{"formula": "AcCo2Ni3", "sg": "Pmma", "xc": "DFT (r2SCAN)", "ΔE_f [eV atom⁻¹]": -0.01}
{"formula": "Ca2Bi2(PO4)3Cl", "sg": "P1", "xc": "r2SCAN+rVV10", "calculated minimum direct band gap [eV]": 3.25}
{"formula": "YRh2Pt4AuAl4", "sg": "I4/mmm", "xc": "the RPA on formation and cohesion (on r2SCAN's orbitals)", "formation energy in the random phase approximation [eV atom⁻¹]": -1.04, "RPA cohesive energy [eV atom⁻¹]": 5.55}
{"formula": "Pt3C", "sg": "P21/m", "xc": "DFT (r2SCAN)", "remark": "the magnetic order is undecided", "largest local moment [Bohr magnetons]": 0.22, "spontaneous magnetization [T]": 0.11, "magnitude of the spin polarization at the Fermi level [%]": 9, "energetic preference for ferromagnetism over the lowest-lying alternative ordering [meV per magnetic atom]": 0.0}
{"formula": "Cu2SnO5", "sg": "P1", "xc": "the learned potential PET-OMATPES, at its own relaxed structure and not DFT's", "MLIP-relaxed volume [Å³ per atom]": 11.74, "MLIP formation energy (MLIP-relaxed structures) [eV atom⁻¹]": -1.000, "ΔE_MLIP vs. competing phases (all phases MLIP-relaxed) [meV atom⁻¹]": 83}
{"formula": "Na2BaSiO4", "sg": "P213", "xc": "DFT (r2SCAN)", "volumetric mass density [g/cm^3]": 4.20, "energy above the lowest-energy combination of other phases [meV atom⁻¹]": 54, "atomization energy per atom [eV atom⁻¹]": 5.18}
{"formula": "Mn2Ga6P", "sg": "P-421m", "xc": "DFT (r2SCAN)", "remark": "the magnetic order is undecided", "magnetic moment per atom [μB/atom]": 0.00}
{"formula": "Mn4CoGe", "sg": "P42/mmc", "xc": "DFT (r2SCAN)", "average volume per atom [Å³ per atom]": 13.7}